DFT results

With r²SCAN, we obtain for YNi2Si (space group Pnma) an Y 4d contribution to N(E_F) in states per eV per Y atom of 0.54, a Ni 3d contribution to N(E_F) in states per eV per Ni atom of 0.36 and a Si 3p contribution to N(E_F) in states per eV per Si atom of 0.30.

Calculations on MgNi12B5 (space group Immm) with r²SCAN yield a spectral reflectance R(λ) at 450 nm of 56 %, a spectral reflectance R(λ) at 550 nm of 58 %, a spectral reflectance R(λ) at 633 nm of 60 % and a spectral reflectance R(λ) at 650 nm of 61 %.

Calculations on K2Np2O7 (space group Imma) with r²SCAN yield an electron effective mass of 3.50 m₀.

With r²SCAN, we obtain for Ru2ZrAl (space group P4/mmm) a reflectance dip wavelength of 690 nm and a reflectivity at the dip of 36 %.